Task: estimate the DFT-r2SCAN result for the (01-15) surface of GaVO2 (space group R-3m) (ending in half a plane of Ga over O).
Answer: surface relaxation Δz of the outer Ga atoms (relative to the slab center, outward positive) 0.10 Å

Task: estimate the DFT-r2SCAN result for the (010) surface of InAsO4·H2O (space group P-1) (ending in O over H).
Answer: surface relaxation Δz of the outer O atoms (relative to the slab center, outward positive) 0.03 Å

Task: estimate the DFT-r2SCAN result for the (100) surface of SrSnS3 (space group Pnma) (ending in S over Sr).
Answer: surface relaxation Δz of the outer S atoms (relative to the slab center, outward positive) 0.04 Å

Task: estimate the DFT-r2SCAN result for the cubic aluminum chromium selenide AlCr₂Se₄ (111) surface (space group Fd-3m) (terminated by a half-occupied layer of Cr over Al).
Answer: surface relaxation Δz of the outer Cr atoms (relative to the slab center, outward positive) -0.34 Å

Task: estimate the DFT-r2SCAN result for the Cu3Au-type Ni₃In (110) surface (terminated by a half-occupied layer of Ni over NiIn).
Answer: surface relaxation Δz of the outer Ni atoms (relative to the slab center, outward positive) -0.36 Å

Task: estimate the r²SCAN+U result for the cubic Ni₂SiO₄ (111) surface (space group Fd-3m) (terminated by a half-occupied layer of Ni over 4 O).
Answer: surface relaxation Δz of the outer Ni atoms (relative to the slab center, outward positive) -0.43 Å

Q: What does DFT-r2SCAN give for the rhombohedral zirconium aluminum carbide Zr₂Al₄C₅ (0001) surface (space group R-3m) (terminated by Al over C)?
A: The surface relaxation Δz of the outer Al atoms (relative to the slab center, outward positive) is -0.10 Å.

Q: What does DFT-r2SCAN give for the monoclinic barium copper vanadium sulfide Ba₂Cu₃VS₆ (110) surface (space group C2/c) (terminated by S over S and Ba)?
A: The surface relaxation Δz of the outer S atoms (relative to the slab center, outward positive) is 0.12 Å.